Simulation summary

At the r2SCAN meta-GGA level, a freestanding 0.65-nm-thick (0001)-oriented thin film of Os (P6₃/mmc, No. 194) (3 layers of atoms, upper face decorated with ordered chlorine adatoms (7.7 nm⁻²), J ∥ [11̄00], T = 300 K) (remark: not checked against measurements; the adsorbed atoms are so close that they probably repel and overlap) shows a ballistic conductance normalised to width of 10.1 G₀/nm, an area-normalized ballistic conductance of 1.20 ×10¹⁵ S/m², a ballistic conductance per unit area relative to bulk of 1.07, a conductivity ratio σ/σ_bulk assuming equal, constant relaxation times of 0.910 and a fraction of the adsorbate-free film's ballistic conductance along the same lattice direction of 0.829.

At the GGA-PBEsol level, randomly distributed Ta_Zr substitutional defects in ZrN (Fm3̄m, No. 225) (c = 2.9/100 per lattice site, or 6% relative to Zr sites only) shows a mass density of 7.82 g/cm3 and a ΔV/V0 vs. the defect-free crystal with equal site count (uncertainty ≥ 0.5 percentage points) of -0.8 %.

At the r2SCAN+rVV10 level, cleavage fracture on (0001) planes in WS₂ (P6₃/mmc, No. 194) (2H polytype, cleavage across the 3.12 Å gap between adjacent S planes) (remark: on a k-mesh that may miss the band edges) shows a calculated Eg (rigid opening δ = 0.15 Å) of 1.16 eV, a calculated Eg (rigid opening δ = 0.3 Å) of 1.18 eV, a calculated Eg (rigid opening δ = 0.45 Å) of 1.20 eV, a calculated Eg (rigid opening δ = 0.6 Å) of 1.21 eV, a calculated Eg (rigid opening δ = 0.8 Å) of 1.22 eV and a calculated Eg (rigid opening δ = 1.05 Å) of 1.24 eV.

At the PBEsol on r2SCAN+rVV10 geometries level, a slab model of the monoclinic HfO₂ (001) surface (P21/c, free-standing, 6 cation layers) (2×1 lateral cell (53 Å²), no adsorbates, 1 substitutional Ti at Hf sites, dopants in cation layer 1 from the surface) (remark: the same calculation in r2SCAN+rVV10 missed its lab check; includes a lasting rearrangement of the host) shows a segregation energy relative to the slab center (negative = favorable) of -0.928 eV per Ti.